DFT results

When rhombohedral sodium hexafluorogallate in R3 is calculated with r2SCAN, the total magnetic moment per atom is 0.00 Bohr magnetons per atom.

We ran r2SCAN on monoclinic Sm₂RhSi₂ in C2/m (remark: 4f moments left out) and found that its total magnetic moment per atom is 0.13 Bohr magnetons per atom.

When 1T-nickel ditelluride in P-3m1 is calculated with r2SCAN, the total magnetic moment per atom is 0.00 Bohr magnetons per atom.

When hexagonal MgRh₆Ge₄ in P-6m2 is calculated with r2SCAN, the total magnetic moment per atom is 0.00 Bohr magnetons per atom.

We ran r2SCAN on LaRhGe in Pnma and found that its total magnetic moment per atom is 0.00 Bohr magnetons per atom.

We ran PBEsol on monoclinic PdPtSi in C2/m and found that its total magnetic moment per atom is 0.00 Bohr magnetons per atom.

When SrCu2Si in P63/mmc is calculated with r2SCAN+rVV10, the total magnetic moment per atom is 0.00 Bohr magnetons per atom.

We ran r2SCAN+rVV10 on orthorhombic LuSeCl in Pmmn and found that its total magnetic moment per atom is 0.00 Bohr magnetons per atom.

We ran r2SCAN on ZrCd2 in I4/mmm (remark: the magnetic order is undecided) and found that its total magnetic moment per atom is 0.00 Bohr magnetons per atom.

We ran r2SCAN on tetragonal ThRh₂Ge₂ in I4/mmm and found that its total magnetic moment per atom is 0.00 Bohr magnetons per atom.

When Th2NiCu in Fm-3m is calculated with r2SCAN, the total magnetic moment per atom is 0.00 Bohr magnetons per atom.

We ran r2SCAN+rVV10 on orthorhombic ThPd in Pnma and found that its total magnetic moment per atom is 0.00 Bohr magnetons per atom.

We ran r2SCAN on orthorhombic CoAl₃ in Pnma and found that its total magnetic moment per atom is 0.00 Bohr magnetons per atom.

We ran r2SCAN on CaCuN in P42/mmc and found that its total magnetic moment per atom is 0.00 Bohr magnetons per atom.

We ran r2SCAN on Bi2Si6O15 in P63/m and found that its total magnetic moment per atom is 0.00 Bohr magnetons per atom.

When hexagonal Pd₂Pt₃Ga in P6₃/mcm is calculated with PBEsol, the total magnetic moment per atom is 0.00 Bohr magnetons per atom.

We ran r2SCAN on beta-zinc pyrophosphate and found that its total magnetic moment per atom is 0.00 Bohr magnetons per atom.

When hexagonal Re₂RuOs₂ in P6₃/mmc is calculated with r2SCAN, the total magnetic moment per atom is 0.00 Bohr magnetons per atom.

When rhombohedral Ra₃La₄O₉ in R3 is calculated with r2SCAN, the total magnetic moment per atom is 0.00 Bohr magnetons per atom.

We ran r2SCAN+rVV10 on SrPbSnF6 in Cmcm and found that its total magnetic moment per atom is 0.00 Bohr magnetons per atom.

When tetragonal Ba₂Pd₂BBr₂ in I4/mmm is calculated with r2SCAN+rVV10, the total magnetic moment per atom is 0.00 Bohr magnetons per atom.

When tetragonal CsAu₂Sn₂ in I4/mmm is calculated with r2SCAN, the total magnetic moment per atom is 0.00 Bohr magnetons per atom.

We ran PBE on tetragonal ZrAgHg₂ in P4/mmm and found that its total magnetic moment per atom is 0.00 Bohr magnetons per atom.

When pyrite-type platinum diphosphide in Pa-3 is calculated with HSE06+D3, the total magnetic moment per atom is 0.00 Bohr magnetons per atom.

When hexagonal BaMgGa₂C₆ in P6mm is calculated with r2SCAN, the total magnetic moment per atom is 0.00 Bohr magnetons per atom.

When tetragonal Ir₃Ga₂Sn₂ in I4/mmm is calculated with r2SCAN, the total magnetic moment per atom is 0.00 Bohr magnetons per atom.

When rhombohedral Sc₂CCl₂ in R-3m is calculated with optB88-vdW, the total magnetic moment per atom is 0.00 Bohr magnetons per atom.

When orthorhombic cesium hydroxide in Pnma is calculated with r2SCAN, the total magnetic moment per atom is 0.00 Bohr magnetons per atom.

We ran r2SCAN on Ba2AuScO6 in Fm-3m and found that its total magnetic moment per atom is 0.00 Bohr magnetons per atom.

We ran HSE06+D3 on monoclinic BaCdI₄ in C2/c and found that its total magnetic moment per atom is 0.00 Bohr magnetons per atom.

When cubic CuHg₃Te₄ in P-43m is calculated with PBE, the total magnetic moment per atom is 0.00 Bohr magnetons per atom.

We ran r2SCAN+rVV10 on rhombohedral Zr₂AsTe₂ in R-3m and found that its total magnetic moment per atom is 0.00 Bohr magnetons per atom.